Compound, Space group, System, Theory, Remark, Calculated smallest direct gap [eV], observed
InAlSbAs (11-20) surface, "P3m1, trigonal", slab thickness = 4.3 Å, HSE, -, 2.375, -
Ba4Bi2S (barium bismuth sulfide), "C2/m, monoclinic", "(001) surface, slab thickness = 8.4 Å", HSE, -, 1.018, -
NaIBr3 (100) surface, "P-1, triclinic", slab thickness = 11.1 Å, GW (G0W0@r2SCAN), -, 4.212, -
CsRbCd2P2, P-3m1, "(11-20) surface, 4.4 Å film", mBEEF, -, 1.210, -
In2HfO5 (indium hafnium oxide), "Cmcm, orthorhombic", -, GW (G0W0@PBEsol), -, 3.909, -
LiBa2CuP2 (lithium barium copper phosphide), "P-6m2, hexagonal", "(11-20) surface, slab thickness = 4.3 Å", GGA-PBEsol, -, 0.506, -
ScIn3GaN5, R3m, "(11-20) surface, 3.4 Å film", HISS, -, 2.613, -
strontium arsenide (010) surface, "Immm, orthorhombic", slab thickness = 11.9 Å, HSE, -, 0.786, -
zinc indium sulfide, "R3m, rhombohedral", -, HSE06+D3(BJ), -, 1.112, "ZnIn2S4 (hexagonal, P63mc): optical gap = 2.44 eV (powder, hydrothermal flower-like particles about 1 um across, approximate value, UV-vis diffuse reflectance)"
Pd2Se3 (palladium selenide), "Cmcm, orthorhombic", "atomically thin sheet, thickness 1 layer", HSE06+D3, -, 1.456, -
BiSF, "P3m1, trigonal", "atomically thin sheet, 2 layers thick", r2SCAN+D3(BJ), -, 1.432, -
Ge3Si, Pmm2, "(010) surface, 19.5 Å film, hydrogen-capped", HSE, -, 0.845, -
ordered GeSe0.5Te0.5, "Pmc21, orthorhombic", "atomically thin sheet, 2 layers thick", GLLB-SC, "doubtful: the cells may differ in a second way, such as a distortion that only some of them made, so their differences needn't come from the stated change", 1.048, -
InAlPSb (010) surface, "Cc, monoclinic", slab thickness = 8.5 Å, PBEsol+D3(BJ), -, 1.357, -
Al2CO, I-42d, "(110) surface, 9.4 Å film", DFT-LDA, -, 1.472, -
Ba2SrAl2As4 (barium strontium aluminum arsenide), "C2/m, monoclinic", "(010) surface, slab thickness = 8.3 Å", HSE12s, -, 0.436, -
sodium tetrathiotantalate (100) surface, "I-42m, tetragonal", slab thickness = 15.4 Å, HSE, -, 2.808, -
In2BP3 (100) surface, "I-4m2, tetragonal", slab thickness = 7.5 Å, HSE, -, 1.024, -
LiMgCl2Br (010) surface, "P21/m, monoclinic", slab thickness = 5.6 Å, HSE, -, 5.770, -
zinc telluride, "Pmmn, orthorhombic", -, HSE, -, 2.100, "ZnTe (sphalerite, F-43m): band gap = 2.25 eV (at Γ)"
ordered HfS1.5Te0.5, "Pm, monoclinic", "atomically thin sheet, 2 layers thick", r2SCAN+rVV10, doubtful: the gap is so narrow that the bands may be crossed or inverted, 0.312, -
RbSb2Se4, P-1, -, HSE, -, 2.259, -
IrPTe, "P21/c, monoclinic", -, TPSS, -, 1.050, -
LiSrP, P-6m2, -, HSE, -, 1.770, -